Calculated properties

At the r2SCAN level, Ti5Rh3 in P4/mmm shows an electrons outside the atoms per formula unit of 0.41.